Simulation summary

compound & space group & case & theory & remark & result \\
\hline
ordered In$_{0.75}$Ga$_{0.25}$N & Pm, #6 & +2% (001) biaxial strain, out-of-plane dimension fixed & GFN1-xTB (tight binding) & - & energy relative to the unstrained cell 7.350 meV/atom; mean in-plane stress, positive in tension 3.478 GPa \\
ordered Mo$_{0.25}$W$_{0.75}$S$_{2}$ & R3m, #160 & -1.5% biaxial strain parallel to (0001) & GFN1-xTB (tight binding) & - & energy relative to the unstrained cell 5.584 meV/atom; mean in-plane stress, positive in tension -3.608 GPa \\
ZrNb$_{7}$ intermetallic & P2/m, #10 & -2.25% (100) biaxial strain, out-of-plane dimension fixed & GFN1-xTB (tight binding) & doubtful: it relaxed to a cell whose proportions differ from the given one's by over 8% & energy relative to the unstrained cell 15.11 meV/atom; mean in-plane stress, positive in tension -6.990 GPa \\
WMo$_{2}$ intermetallic & Fmmm, #69 & [100]–[001] shear strain: +3.6% & PET-OMat-S (machine-learned potential) & - & energy relative to the unstrained cell 6.967 meV/atom; shear stress 3.920 GPa \\
Cu$_{2}$NiSn intermetallic & Amm2, #38 & +1% biaxial strain parallel to (001) & PET-OMat-S (machine-learned potential) & - & energy relative to the unstrained cell 1.589 meV/atom; mean in-plane stress, positive in tension 1.774 GPa \\
LaLuO$_{3}$ (lanthanum lutetium oxide) & P3m1, #156 & +2.4% biaxial strain parallel to (0001) & MACE-MPA-0 (machine-learned potential) & - & energy relative to the unstrained cell 11.85 meV/atom; mean in-plane stress, positive in tension 5.189 GPa \\
GaIn$_{3}$Se$_{3}$S & P3m1, #156 & [1$\bar{1}$00]–[0001] shear strain: +6.75% & PBE+D3(BJ) & - & energy relative to the unstrained cell 3.037 meV/atom; shear stress 0.296 GPa \\
Zn$_{3}$P$_{2}$ (zinc phosphide) & Ia$\bar{3}$, #206 & +3% biaxial strain parallel to (001) & PET-MAD-S 1.6+D3(BJ) (machine-learned potential) & - & energy relative to the unstrained cell 10.66 meV/atom; mean in-plane stress, positive in tension 3.160 GPa \\
Fe5Co4Pt2Ni3 & P4mm & +1.5% uniaxial strain along [001] & EAM (force field) & - & energy relative to the unstrained cell 0.631 meV/atom; uniaxial stress, positive in tension 1.185 GPa \\
Ca3Hf3Al2C2 & P-4m2 & +0.5% uniaxial strain along [110] & MACE-MPA-0 (machine-learned potential) & - & energy relative to the unstrained cell 0.245 meV/atom; uniaxial stress, positive in tension 0.769 GPa \\
Ba$_{2}$ZnBi$_{2}$ intermetallic & Ibam, #72 & +3% (010) biaxial strain, out-of-plane dimension fixed & PBEsol+D3(BJ) & - & energy relative to the unstrained cell 17.85 meV/atom; mean in-plane stress, positive in tension 2.494 GPa \\
ordered In$_{0.25}$Ga$_{0.75}$N & Cm, #8 & +0.5% biaxial strain parallel to (100) & GFN1-xTB (tight binding) & - & energy relative to the unstrained cell 0.412 meV/atom; mean in-plane stress, positive in tension 0.925 GPa \\
ScGaBi$_{2}$O$_{6}$ (scandium gallium bismuth oxide) & R3, #146 & uniaxial [11$\bar{2}$0] strain of +0.8% & PBE & - & energy relative to the unstrained cell 0.265 meV/atom; uniaxial stress, positive in tension 0.947 GPa \\
MoW$_{2}$O$_{9}$ (molybdenum tungsten oxide) & Cmmm, #65 & uniaxial [001] strain of -1.5% & r²SCAN+rVV10 & - & energy relative to the unstrained cell 6.501 meV/atom; uniaxial stress, positive in tension -9.583 GPa \\
B20 ruthenium monosilicide & - & -2.25% (001) biaxial strain, out-of-plane dimension fixed & MACE-MPA-0 (machine-learned potential) & - & energy relative to the unstrained cell 21.79 meV/atom; mean in-plane stress, positive in tension -13.00 GPa \\
ordered Mg$_{0.5}$Cd$_{0.5}$S & R3m, #160 & -3% biaxial strain parallel to (10$\bar{1}$0) & PBEsol & - & energy relative to the unstrained cell 11.02 meV/atom; mean in-plane stress, positive in tension -2.381 GPa \\